crystal, space group, theory, result
Ru11RhBa20O48, "Pm, No. 6", r2SCAN meta-GGA, dNN(Ru–O) 1.85 Å; dNN(Rh–O) 2.02 Å; dNN(Ba–O) 2.51 Å
Sn3Mg, "P6_3/mmc, No. 194", r2SCAN meta-GGA, unscreened intraband plasma energy 7.90 eV; lowest bare plasma energy over all polarisations 7.68 eV; lowest-energy plasmon 13.22 eV; plasmonic quality factor −ε1/ε2 at 633 nm 1.4; solar absorptance of an opaque sample 14 %; visible light transmittance of a 10 nm film 11 %
C13H11BrN2O3S, P21, r2SCAN+rVV10, dNN(O–S) 1.44 Å; dNN(C–Br) 1.90 Å
NpNaCsBr5, "C2/c, No. 15", r2SCAN+U, E above hull 49 meV per atom; ρ_calc 3.96 g cm⁻³
In3Se4, "P-43m, No. 215", r2SCAN+rVV10, E_form -0.57 eV/atom
InNi2CoB, "P4/mmm, No. 123", r2SCAN meta-GGA, ratio of absorption cross-section to particle volume for a small sphere suspended in water at wavelengths of 400 to 700 nm 21 μm²/μm³; ratio of absorption cross-section to particle volume for a small sphere suspended in water at wavelengths of 700 to 1350 nm 6.3 μm²/μm³
Pd6Ca2P3, "P-62m, No. 189", r2SCAN meta-GGA, bulk modulus K 121 GPa
RhRu2ScC, "P4/mmm, No. 123", r2SCAN meta-GGA, rigidity modulus 143 GPa; modulus of elasticity in tension 361 GPa; lateral contraction ratio ν 0.26; ρ_calc 9.01 g cm⁻³; incompressibility K 248 GPa; AU 0.17
Pu3Ba4LiO12, "C2/m, No. 12", HSE06 hybrid DFT, calculated minimum direct band gap 2.69 eV
PtSc3C4, "Immm, No. 71", r2SCAN meta-GGA, average Bader volume of Sc 9.6 Å^3; average Bader volume of Pt 17.5 Å^3; average Bader volume of C 12.0 Å^3
GaRhRu2Sc4, "R-3m, No. 166", r2SCAN meta-GGA, rigidity modulus 48.7 GPa; modulus of elasticity in tension 130 GPa; lateral contraction ratio ν 0.34; ρ_calc 6.83 g cm⁻³; incompressibility K 135 GPa; AU 0.37
PtIrY2C, "P4/mmm, No. 123", r2SCAN meta-GGA, imaginary part of the dielectric constant due to interband transitions at 0.5 eV 9.2; imaginary part of the dielectric constant due to interband transitions at 0.75 eV 13; imaginary part of the dielectric constant due to interband transitions at 1 eV 18; imaginary part of the dielectric constant due to interband transitions at 1.25 eV 17; imaginary part of the dielectric constant due to interband transitions at 1.5 eV 14; imaginary part of the dielectric constant due to interband transitions at 2 eV 14
Ir5Rh7, "Cmmm, No. 65", r2SCAN meta-GGA, unscreened intraband plasma energy 8.18 eV; lowest bare plasma energy over all polarisations 7.95 eV; plasmonic quality factor −ε1/ε2 at 633 nm 0.88; solar absorptance of an opaque sample 18 %; visible light transmittance of a 10 nm film 9 %; energy width ΔE of the hyperbolic window 0.00 eV
AlPb4Sb3O13, "R3m, No. 160", r2SCAN meta-GGA, dNN(Al–O) 1.94 Å; dNN(Sb–O) 1.95 Å; dNN(Pb–O) 2.27 Å
RhNb2Ta, "Ama2, No. 40", r2SCAN meta-GGA, ratio of absorption cross-section to particle volume for a small sphere suspended in water at wavelengths of 400 to 700 nm 9.2 μm²/μm³; ratio of absorption cross-section to particle volume for a small sphere suspended in water at wavelengths of 700 to 1350 nm 2.7 μm²/μm³
AlTiRu2, "P4/mmm, No. 123", r2SCAN meta-GGA, rigidity modulus 104 GPa; modulus of elasticity in tension 270 GPa; lateral contraction ratio ν 0.30; ρ_calc 8.30 g cm⁻³; incompressibility K 226 GPa; AU 0.27